Computed values

Calculations on the reaction MoCl4(g) + Si2H6(g) → Mo(s) + 2 SiCl2(g) + 3 H2(g) with rev-vdW-DF2 (remark: this method missed its lab check, putting depositions too far uphill) yield an electronic energy of reaction of -0.04 eV, a ΔG at 200 °C with each gas at 1 bar of -1.93 eV, a ΔG at 300 °C with each gas at 1 bar of -2.28 eV and a ΔG at 400 °C with each gas at 1 bar of -2.63 eV.